We ran DFT (r2SCAN) on Pd5Te4 (Pmm2) and found that its E_f is -0.28 eV per atom. We ran DFT (r2SCAN) on CdBi2O (P2/m) and found that its E_f is -0.55 eV per atom. We ran hybrid DFT (HSE06) on MgC2 (P42/mnm) and found that its E_f is 0.41 eV per atom. As measured, MgC2 (P42/mnm) has a formation enthalpy of 21 kcal/mol (298 K). We ran DFT (r2SCAN) on LiMgB2 (R3m) and found that its E_f is -0.13 eV per atom. We ran DFT (r2SCAN) on Ta2Bi4PbO11Te (Ima2) and found that its E_f is -1.91 eV per atom. When Pd2RbP2 (P4/mmm) is calculated with DFT (r2SCAN), the E_f is -0.49 eV per atom. When Rh5Sr2B4 (Fmmm) is calculated with DFT (r2SCAN), the E_f is -0.64 eV per atom. We ran DFT (r2SCAN) on LiAlSi3C4 (Pmn21) and found that its E_f is -0.14 eV per atom. We ran HSE06+D3 on BF3 (boron trifluoride) (Cmcm) and found that its E_f is -2.93 eV per atom. When Be2Li4P2S (P-3m1) is calculated with HSE06+D3, the E_f is -0.94 eV per atom. We ran r2SCANh on MoNbO4 (I4_1md) and found that its E_f is -2.47 eV per atom. When V2Mg4O9 (P-3c1) is calculated with DFT (r2SCAN), the E_f is -2.79 eV per atom. We ran r2SCAN+U on NiPbNa2O4 (I2_12_12_1) and found that its E_f is -1.46 eV per atom. When Sc6AsSe5 (C2/m) is calculated with DFT (r2SCAN), the E_f is -1.80 eV per atom. We ran DFT (r2SCAN) on Sn3Co4MnTi3Sb (P-43m) and found that its E_f is -0.28 eV per atom. We ran r2SCAN+rVV10 on Nb3TiTe3I5 (R3m) and found that its E_f is -0.68 eV per atom.